Simulation summary

Rh(111) (clean surface), ordered monolayer of the amine C6H7N (R-NH2 → RNH2*, R = phenyl) by r²SCAN+rVV10 on rev-vdW-DF2 geometries (remark: this kind of calculation missed its lab check; at one density or more, not every molecule is bonded to the surface) -> packing density with the lowest energy per molecule (out of 3.22, 4.02 and 4.6) 3.22 molecules/nm²
bare tetragonal SrTiO3(001), SrO-ended, ordered monolayer of the sulfonic acid C8H18O3S (R-SO3H → RSO3* + H*, R = octyl, H* on a surface anion) by r²SCAN+rVV10 on rev-vdW-DF2 geometries (remark: this kind of calculation missed its lab check) -> packing density with the lowest energy per molecule (out of 2.2, 3.3 and 4.95) 2.20 molecules/nm²
bare α-Al2O3(1-102), ordered monolayer of the sulfonic acid C12H26O3S (R-SO3H → RSO3* + H*, R = dodecyl, H* on a surface anion) by optB88-vdW on rev-vdW-DF2 geometries (remark: this kind of calculation missed its lab check) -> packing density with the lowest energy per molecule (out of 2.74 and 4.11) 4.11 molecules/nm²
bare Ir(111), ordered monolayer of the phosphonic acid C6H6F9O3P (R-PO(OH)2 → RPO3H* + ½ H2, R = 1H,1H,2H,2H-perfluorohexyl) by r²SCAN+rVV10 on rev-vdW-DF2 geometries (remark: this kind of calculation missed its lab check) -> packing density with the lowest energy per molecule (out of 2.24, 2.62 and 3.14) 3.14 molecules/nm²